{"compound": "TiZrHf2Te8", "space_group": "#10", "method": "optB88-vdW", "energy of formation [eV per atom]": -0.9}